When MgAgLa4HgSn [Pmmm] is calculated with PBEsol, the energy of formation is -0.41 eV per atom.
When the (110) surface of PdAg2GaF6 [P-1] (9.7 Å film) is calculated with LDA (remark: doubtful: the cells may differ in a second way, such as a distortion that only some of them made, so their differences needn't come from the stated change), the density of states within about 0.2 eV of the Fermi level is 0.410 states/eV per atom.
When Mn2NiAl3 [P4/mmm] is calculated with PBEsol, the transverse speed of sound in a polycrystal is 3.917 km/s and the elastic Debye temperature is 560.9 K.
We ran r2SCAN on a neutral aluminum-on-zirconium antisite defect in Zr2VAl3 [R-3m] (24-atom cell, from the pure elements) and found that its defect formation energy is 0.83 eV.
When a (010)-oriented AuAg4Al surface [Cmmm] (18.8 Å film) is calculated with MS0, the density of states within about 0.2 eV of the Fermi level is 0.311 states/eV per atom.
We ran MACE-MPA-0+D3(BJ) (machine-learned potential) on BaSrCu2O3 [P-1] and found that its volume is 19.7 Å³ per atom.
When Sr substituting for K (site 2 of 2) in K2NaSbCl6 [R3] (1 in 8) is calculated with r2SCAN (remark: doubtful: a missing or small moment may come from starting with too little spin, or none), the substitution energy is -0.11 eV.
We ran HSE06 on a (11-20)-oriented YAgAl4Ge2 surface [R-3m] (6.3 Å film) (remark: doubtful) and found that its computed smallest direct gap is 0.265 eV.